DFT results

Task: estimate the r2SCAN0 result for AuIn2 [Fm-3m].
Answer: θ_Debye 188 K
In the lab, AuIn2 (Fm-3m) shows a Debye temperature of 187 K (CaF2 type, calorimetric, from 1.4-4.2 K heat capacity, low-temperature calorimetry).